Calculated properties

* LaMgCo (Cmcm): DFT-r2SCAN largest magnetic moment from the spin density integrated over an atomic sphere 1.57 μB
* NiIrO4 (Cmmm, #65): r2SCAN+U largest magnetic moment from the spin density integrated over an atomic sphere 1.60 μB
* TiVIr2 (Amm2): DFT-r2SCAN largest magnetic moment from the spin density integrated over an atomic sphere 1.07 μB
* Na3FeO3 (P2_1/c, #14): r2SCAN+U largest magnetic moment from the spin density integrated over an atomic sphere 3.67 μB, E(best non-AM order) − E(best AM order) -1.1 meV per magnetic atom